DFT results

formula & symmetry & case & theory & remark & surface formation energy [J m-2] \\
\hline
L12 Ni3Fe & Pm-3m & (111) surface, 4.0 Å film & CHGNet 0.3.0 (machine-learned potential) & - & 1.50 \\
GaAl2N3 & Imm2 & (010) surface, 18.7 Å film & MACE-MPA-0+D3(BJ) (machine-learned potential) & - & 2.59 \\
(001)-oriented NaKTe surface & Pnma, no. 62 & d_slab = 9.4 Å & PET-OMat-S (machine-learned potential) & - & 0.25 \\
(100)-oriented Al₈Co₃ surface & C2/m, no. 12 & d_slab = 12.1 Å & DFT-r2SCAN & doubtful: it includes the strain energy of another functional's geometry & 1.24 \\
(11-20)-oriented InScYN₃ surface & P3m1, no. 156 & d_slab = 8.4 Å & DFT-PBE & - & 1.97 \\
BaCd2Sb2 & P-3m1 & (10-11) surface, 11.2 Å film & DFT-PBE & - & 0.25 \\
(100)-oriented Pd₂LaSb₂ surface & P4/nmm, no. 129 & d_slab = 6.9 Å & DFT-r2SCAN & doubtful: it includes the strain energy of another functional's geometry & 0.79 \\
GaAl4As5 & Imm2 & (100) surface, 6.1 Å film & DFT-PBE & - & 0.73 \\
(11-20)-oriented NbTaP₂ surface & P-6m2, no. 187 & d_slab = 6.6 Å & DFT-r2SCAN & doubtful: it includes the strain energy of another functional's geometry & 2.51 \\
(100)-oriented MgGeO₃ surface & C2/m, no. 12 & d_slab = 21.3 Å & MACE-MPA-0+D3(BJ) (machine-learned potential) & - & 1.12 \\
Co2PdNi & Pmmm & (110) surface, 8.3 Å film & DFT-PBEsol & - & 2.04 \\
(111)-oriented vacancy-ordered double perovskite WCs₂Cl₆ surface & - & d_slab = 6.1 Å & DFT-PBEsol & doubtful: it includes the strain energy of another functional's geometry & 0.08 \\